When WSnS₄ (#8) is calculated with rVV10 (remark: without LO-TO splitting), the highest Γ-point phonon frequency is 371 1/cm.
We ran EAM (force field) on Cu₄Al₃ (#160) (remark: without LO-TO splitting) and found that its highest Γ-point phonon frequency is 322 1/cm.
We ran PBEsol on Ba₂InTe₄ (#11) (remark: without LO-TO splitting) and found that its highest Γ-point phonon frequency is 189 1/cm.
We ran SevenNet-0 (machine-learned potential) on Ca₃Ag₂Zn₇ (#166) (remark: without LO-TO splitting) and found that its highest Γ-point phonon frequency is 176 1/cm.
We ran MACE-MPA-0 (machine-learned potential) on LaAuO (#166) (remark: without LO-TO splitting) and found that its highest Γ-point phonon frequency is 338 1/cm.
We ran PBEsol on TlHClBr (#8) (remark: without LO-TO splitting) and found that its highest Γ-point phonon frequency is 1573 1/cm.
When FeAu₄ (#139) is calculated with PBEsol (remark: without LO-TO splitting), the highest Γ-point phonon frequency is 224 1/cm.
We ran PET-OMat-S (machine-learned potential) on MgHfZrZn (#99) (remark: without LO-TO splitting) and found that its highest Γ-point phonon frequency is 216 1/cm.
We ran PBEsol on Ca2Ag (Pnma) (remark: without LO-TO splitting) and found that its highest Γ-point phonon frequency is 169 1/cm.
We ran PET-OMAD-S (machine-learned potential) on Sc₈RuCu₂ (#12) (remark: without LO-TO splitting) and found that its highest Γ-point phonon frequency is 267 1/cm.
We ran PBEsol on AlB2-type ScZn₂ (remark: without LO-TO splitting) and found that its highest Γ-point phonon frequency is 227 1/cm.
When potassium manganese trichloride (KMnCl₃) (#127) is calculated with PBEsol (remark: not the ground state; without LO-TO splitting), the highest Γ-point phonon frequency is 267 1/cm.